DFT results

1. first transition state in the aqueous cleavage of the Si-O bond of Si(C3H7)(OH)2-OSiH3 (a cluster model of a low-k film or a silane's monolayer) by OH⁻, 3 further explicit waters, etchant at 1 mol/L, associative path; at this point: Si-O forms: B3LYP-D4/C-PCM Si–O distance to the leaving group 1.700 Å, magnitude of the imaginary wavenumber 177 cm^-1, interatomic distance r(Si-O) for the developing bond 2.339 Å, ∠(forming bond, bond to LG) 173 degrees
2. amorphous indium gallium zinc oxide with an atomic ratio of In:Ga:Zn = 2:1:1, O atom (neighbours Zn at 1.89 Å (which has 4 O), Zn at 1.96 Å (4 O), In at 2.09 Å (5 O), Zn at 2.19 Å (5 O); 2.5 Å from the defect) at an O vacancy (charge +2; the missing O was bonded to 3 In and 1 Zn; nearest metals In at 2.1 Å, In at 2.4 Å, Zn at 2.5 Å, In at 2.8 Å and Zn at 3.1 Å): HSE06 on r2SCAN geometries (remark: such values missed their lab check; a learned potential made the glass; includes a lasting rearrangement of the glass) C_Q (e²qQ/h) of ¹⁷O 3.00 MHz, asymmetry parameter of the nuclear quadrupole interaction 0.68
3. Si-I, nearest-neighbor Ge_{Si}–Zn_{Si} pair, charge 0, spin 1, about Cs symmetry, nucleus: Ge with 3 Si at 2.37 to 2.40 Å and 1 Zn at 2.50 Å, part of the defect and with the most spin: DD-PBE0 on HSE06 geometries (remark: the ground state is unsure) site spin magnetisation (Voronoi-cell integration) 0.222 electrons
4. clean (0001) surface of cobalt, surface Co atom (bonded to 9 Co, and to F of the adsorbate; level with the adsorbate-free surface's top heavy atom; one of 6 alike) beside reacted ClF3 (split into Cl (on Co) and 3 × F (on Co)), adsorbed at a surface density of 1.19 × 10¹⁴ per cm²: r2SCAN ΔSCF on r2SCAN+rVV10 geometries (remark: its lab check passed, but had no case like this; its calibration, in a metal, may not carry over; other products may be lower; about the mean of a spin-split line) Co 2p3/2 binding energy (referenced to the Fermi level, calibrated to one measured line) 778.33 eV
5. gas-phase SiH2Cl2 activation by Ir(CH2CHCH2)(CO)2 through oxidative addition to yield IrH(CH2CHCH2)(SiHCl2)(CO)2: ωB97X-D3(BJ) distance in the product between the formerly bonded Si and H atoms 2.51 Å, Si-H Mayer BO (cleaved bond, product) 0.12, length of the new iridium–silicon bond in the reaction product 2.33 Å, Mayer bond order (MBO) of the newly formed Ir–Si bond in the product 0.78, length of the new iridium–hydrogen bond in the reaction product 1.62 Å, Mayer bond order (MBO) of the newly formed Ir–H bond in the product 0.75
6. Pca2₁ Hf0.5Zr0.5O2 with 6.25% Ca on cation sites, compensated by vacancies on 3.12% of O sites, (001) thin film under +2% biaxial strain, one quasirandom Hf15Zr15Ca2O62 supercell: r2SCAN+rVV10 (remark: not checked against measurements) lattice parameter a 5.362 Å, b lattice parameter 5.146 Å, unit-cell dimension along the c axis 5.042 Å
7. gaseous Sn(SH)2, name: bis(sulfanyl)tin: ωB97M-V without VV10//ωB97X-D3(BJ) dipole moment 2.78 D
8. β-ZrF4(-111) surface, ligand transfer F* + HCl → Cl* + HF, which hands Cl to a top Zr atom (originally bonded to 6 F), 1.80 nm² slab cell: transition-state theory on r2SCAN+rVV10 (remark: this method missed its lab check on barriers; the products lie above the transition state) lg(r/s⁻¹) per free surface site at 150 °C, starting from the gas at a pressure of 1 Torr 1.0, lg(r/s⁻¹) per free surface site at 250 °C, starting from the gas at a pressure of 1 Torr 1.2, lg(r/s⁻¹) per free surface site at 350 °C, starting from the gas at a pressure of 1 Torr 1.4, log10 of the kinetic constant in s⁻¹ for the adsorbed molecule passing over the barrier at 150 °C 6.0, log10 of the kinetic constant in s⁻¹ for the adsorbed molecule passing over the barrier at 250 °C 7.1, log10 of the kinetic constant in s⁻¹ for the adsorbed molecule passing over the barrier at 350 °C 7.8
9. ionizing electron–TiO(OH) collision in the gas phase that yields the TiO cation, a neutral OH fragment and 2 free electrons: PBE0-D3(BJ)//ωB97X-D3(BJ) (remark: not checked against measurements) thermodynamic threshold energy at 0 K 11.41 eV
10. low-density amorphous structure of InGaZnO4 at 5.53 grams per cubic centimetre, Zn atom (bonded to 4 O; 3.61 Å from the defect) at interstitial H (charge +1; as a hydroxyl; nearest metals Zn at 2.5 Å, In at 2.6 Å, In at 2.6 Å, In at 2.7 Å and Ga at 2.9 Å): HSE06 on r2SCAN geometries (remark: such values missed their lab check; a learned potential made the glass) nuclear quadrupole coupling constant C_Q of ⁶⁷Zn 21.4 MHz
11. bulk InP (F-43m) in which 3.7% of the indium sites are occupied by beryllium (impurity density 7.3×10²⁰ cm⁻³), periodic doping, neutral charge state, lattice vectors held at pristine r2SCAN+rVV10 values, SOC off: TASK on r2SCAN geometries (remark: not checked against measurements) zone-folding-corrected Fermi velocity ratio vF(doped)/vF(undoped band) 0.97, band-unfolding weight on the Fermi surface 98 %, Be-projected weight of the band at EF 0.4 %, fraction of the band on the replaced host atom prior to doping, at the Fermi surface 0.9 %
12. amorphous Al2O3 with 7.2×10¹⁴ OH/cm², dimethylbis(methylcyclopentadienyl)hafnium adsorbed, in-plane cell area 2.22 nm²: HSE06-D3(BJ)//r2SCAN+rVV10 (remark: not checked against measurements; includes a surface proton's move; one patch of a glass that a learned potential made; the slab has a lower form) adsorption energy for molecular (undissociated) adsorption, negative if favourable -1.23 eV